Formula  Space group  System  Method  Remark  Result  experimental value
hexagonal Ba$_{2}$Au$_{2}$SnAs  P-6m2, hexagonal  neutral vacant Ba site (VBa), 24-atom cell, from the pure elements  r²SCAN+SOC  doubtful: it includes the strain energy of another functional's geometry  defect formation enthalpy ΔH$_{f}$ 4.06 eV  -
tetragonal HfGeSe  P4/nmm, tetragonal  (100) surface, 3.7 Å film  r²SCAN+D3(BJ)-ATM  -  E$_{vac}$ − E$_{F}$ 4.48 eV  -
tetragonal InAl$_{8}$  I4/mmm, tetragonal  (001) surface, 8.0 Å film  vdW-DF2  -  theoretical E$_{g}$ 0.00 eV  -
Cd4AsSe2I  I-4  -  DFT (PBEsol)  -  CBM effective mass 0.05 m_0  -
rhombohedral Zr$_{3}$Ag$_{3}$S$_{8}$  R-3m, rhombohedral  -  r²SCAN+SOC  -  DOS within ~0.4 eV of E$_{F}$ 0.280 states/eV per atom  -
monoclinic In$_{2}$AlF$_{6}$  C2/m, monoclinic  -  DFT (PBEsol)  -  DOS within ~0.2 eV of E$_{F}$ 0.059 states/eV per atom; arithmetic mean of the Voigt and Reuss shear moduli 29.10 GPa; Young's modulus E in the Hill approximation 73.51 GPa; Poisson's ratio (Voigt–Reuss–Hill average) 0.263; longitudinal sound speed in the polycrystalline material 4.296 km/s; isotropic aggregate V$_{S}$ 2.437 km/s  -
tetragonal Sr$_{2}$Ag$_{2}$NiO$_{2}$Se$_{2}$  I4/mmm, tetragonal  -  HISS  doubtful  theoretical E$_{g}$ 1.31 eV  -
Hf$_{6}$Sn$_{2}$Ge  -  (10-10) surface slab, about 13 Å thick (on the ordered crystal's own axes), with Zn for the outermost Sn  DFT (PBEsol)  -  DOS within ~0.2 eV of E$_{F}$ 1.077 states/eV per atom  -
tetragonal ordered Ba$_{0.5}$Sr$_{0.25}$Ca$_{0.25}$  P4mm, tetragonal  (110) surface, 6.8 Å film  r2SCAN meta-GGA  -  E$_{vac}$ − E$_{F}$ 2.36 eV  -
tetragonal Ti$_{5}$MoZn$_{4}$  P4/mmm, tetragonal  (110) surface, 8.9 Å film  HSE06 hybrid DFT  doubtful: it includes the strain energy of another functional's geometry  surface energy σ 2.09 J m-2  -
tetragonal CsCd$_{4}$P$_{3}$  P4/mmm, tetragonal  neutral Cd self-interstitial (Cd$_{i}$), 32-atom cell, from the pure elements  HSE06 hybrid DFT  doubtful: it includes the strain energy of another functional's geometry  defect formation enthalpy ΔH$_{f}$ 2.61 eV  -
rhombohedral BeCdZn$_{2}$S$_{4}$  R3m, rhombohedral  N dopant on a S site (NS) (next to 1 Be and 3 Zn), 1 in 16  DFT (PBEsol)  -  energy of substitution 2.43 eV  -
tetragonal VPd$_{2}$Zn  P4/mmm, tetragonal  -  r²SCAN+D3(BJ)  -  theoretical E$_{g}$ 0.00 eV  -
orthorhombic W$_{2}$Pt$_{3}$Pd  Pmm2, orthorhombic  (110) surface, 4.5 Å film  HSE06 hybrid DFT  -  theoretical E$_{g}$ 0.00 eV  -
cubic ordered AlSb$_{0.25}$P$_{0.75}$  P-43m, cubic  -  r²SCAN+D4  doubtful  mean electronic dielectric constant ε$_{∞}$ 8.128; isotropically averaged refractive index n(λ → ∞) 2.851  -
tetragonal IrNi$_{5}$Zn$_{4}$  P4/mmm, tetragonal  (110) surface, 3.7 Å film  r2SCAN meta-GGA  -  E$_{vac}$ − E$_{F}$ 4.73 eV  -
orthorhombic-II HfO$_{2}$  -  (010) surface, 8.2 Å film  HSE06 hybrid DFT  -  theoretical E$_{g}$ 5.46 eV  bulk HfO2 (amorphous): band gap = 5.7 eV (electron energy loss spectroscopy)
tetragonal Sc$_{2}$VPt$_{9}$  P4/mmm, tetragonal  neutral antisite Pt on the Sc sublattice (Pt$_{Sc}$), 24-atom cell  r2SCAN meta-GGA  -  DOS within ~0.4 eV of E$_{F}$ 0.781 states/eV per atom; spin polarization P close to the Fermi level 13.93 %  -
MoCu  P4/mmm  W substituting for Mo, 1 in 16  DFT (PBEsol)  -  energy of substitution 0.26 eV  -
BaSn2O3  C2/c  As substituting for O (site 2 of 2), 1 in 18  DFT (PBEsol)  doubtful  net spin magnetization integrated over the cell 0.453 μ_B; maximum local spin moment 0.088 μ_B  -
monoclinic ordered In$_{0.375}$Ga$_{0.625}$P$_{0.25}$As$_{0.75}$  C2, monoclinic  neutral antisite Ga on the In sublattice (GaIn) (next to 3 As and 1 P), 32-atom cell  DFT-LDA  -  theoretical E$_{LUMO}$ − E$_{HOMO}$ 0.000 eV  -
orthorhombic Mg$_{5}$In$_{6}$Al  Immm, orthorhombic  -  DFT (PBEsol)  -  ΔH$_{f}$ -0.08 eV/atom  -
cubic PtBiSe  P2$_{1}$3, cubic  Sb dopant on a Bi site (SbBi), 1 in 8  rev-vdW-DF2  -  DOS within ~0.4 eV of E$_{F}$ 0.429 states/eV per atom  -
tetragonal TiWRh$_{3}$Co$_{3}$  P-4m2, tetragonal  neutral antisite W on the Co sublattice (WCo) (next to 2 Co, 6 Rh, 2 Ti and 2 W), 32-atom cell  r2SCAN meta-GGA  -  DOS within ~0.4 eV of E$_{F}$ 0.723 states/eV per atom  -